- a Si dangling bond (backed by three Si) with added OH near the interface of Si2N2O on Si(001), 1.0 Å into the Si from interface 2: HISS (remark: one site in one model; shallow levels aren't counted; a lower structure may be missing; its depth differs with its charge) stable charge across the gap of Si 0.00 e
- O vacancy with added 2 H near the interface of SiO2 on Si(001) (model 3), depth in Si = 0.3 Å, relative to interface 1: r²SCAN (remark: one site in one model; shallow levels aren't counted) stable charge across the gap of Si 0.00 e